DFT results

[transition-state theory on HSE06-D3(BJ)//r2SCAN+rVV10] β-phase Si3N4(0001) covered by 6.0 OH and 6.0 NH per nm², reaction Ru(dmbd)(CO)3 → Ru(dmbd)(CO)2* + CO (Ru(dmbd)(CO)3 = tricarbonyl(2,3-dimethylbutadiene)ruthenium), 1.50 nm² supercell, gas pressure 10 Pa (remark: r2SCAN+rVV10 missed its lab check on sticking probabilities; the slab has a lower form; with estimated vibrations): Arrhenius parameter Ea for the rate constant from the adsorbed state at 250 °C = 1.56 eV, log10 of the rate constant from the adsorbed state in s⁻¹ at 250 °C = -1.6, lg(k_rev/s⁻¹), T = 250 °C = 10.0, decadic logarithm of the reaction probability per incident molecule at 250 °C = -14.4
[transition-state theory on optB88-vdW//r2SCAN+rVV10] amorphous SiO2 after drying, with exposed, strained Si and a free OH coverage of 1.4 per nm², reaction MoCl5 → MoCl4* + Cl* at a full inhibitor layer of (dimethylamino)trimethylsilane (bound by SiMe3(NMe2) → SiC3H9* + C2H6N*; 0.7 per nm²), 1.45 nm² supercell, gas pressure 10 Pa (remark: not checked against measurements; one patch of a glass that a learned potential made; the slab has a lower form; with estimated vibrations): Arrhenius parameter Ea for the rate constant from the adsorbed state at 400 °C = 1.11 eV, log10 of the rate constant from the adsorbed state in s⁻¹ at 400 °C = 3.3, lg(k_rev/s⁻¹), T = 400 °C = 3.0, log10 of the one-way (forward) rate per site in s⁻¹ at 400 °C, with no reverse reaction = -1.8